Computed values

(101)-oriented ordered AgGa0.5Al0.5Se2 surface (I-4), terminated by Ag over Se, Ag, Se and Ga, from the bulk band edges | r2SCAN+rVV10 | CBM depth below vacuum: 4.3 eV
SnS2O6F2 (P21/c), (001) surface, ending in O over F, from the bulk band edges | HSE06 hybrid DFT | CBM depth below vacuum: 2.9 eV
NaCaMn2(HPO4)2(PO4) (C2/c), (10-1) surface, ending in O (out of MnPO2) over O, MnPO (out of MnPO2) and O, from the bulk band edges | HSE06 hybrid DFT | CBM depth below vacuum: 1.7 eV
barium calcium tungsten nitride (Ba2CaWN4) (Fddd), (101) surface, terminated by Ba over Ca, from the bulk band edges | r2SCAN meta-GGA | CBM depth below vacuum: -0.2 eV
strontium samarium copper sulfide (SrSmCuS3) (Pnma), (101) surface, terminated by Cu over a half layer of S and S, from the bulk band edges | HSE06 hybrid DFT (remark: 4f levels left out) | CBM depth below vacuum: 4.2 eV
(100)-oriented tetraindium tritelluride surface (Pnnm), terminated by In over InTe3, from the bulk band edges | HSE06 hybrid DFT | CBM depth below vacuum: 4.7 eV
Sr2FeSbO6 (I4/m), (100) surface, ending in 2 O over Sr2FeSbO2, from the bulk band edges | r2SCAN+U | CBM depth below vacuum: 4.1 eV
(210)-oriented ordered In0.75Al0.25P surface (P-43m), terminated by P over 2 In, from the bulk band edges | r2SCAN meta-GGA | CBM depth below vacuum: 3.3 eV
(0001)-oriented ordered W0.875Mo0.125Se2 surface (P-6m2), terminated by 4 Se over W3Mo, from the bulk band edges | r2SCAN+rVV10 | CBM depth below vacuum: 4.0 eV
(0001)-oriented ordered Ga0.5Al1.5O3 surface (R-3), terminated by Ga over 3 O, from the bulk band edges | r2SCAN meta-GGA | CBM depth below vacuum: 0.7 eV
potassium sodium copper oxide (KNa2CuO2) (I4mm), (100) surface, terminated by KNa2CuO2 over KNa2CuO2, from the bulk band edges | r2SCAN meta-GGA | CBM depth below vacuum: 1.0 eV
indium tin telluride (In2SnTe) (I-42d), (110) surface, terminated by In over SnTe, from the bulk band edges | r2SCAN+rVV10 | CBM depth below vacuum: 4.5 eV